Calculated properties

At the DFT (r2SCAN) level, gamma-triphosphorus pentanitride (100) (6.5 Å thick layer) shows a surface energy of 3.82 J/m2.

According to DFT (PBEsol), the (110) surface of HfPdBi (I4mm) (9.6 Å film) (remark: doubtful: it includes the strain energy of another functional's geometry) has a surface energy of 1.17 J/m2.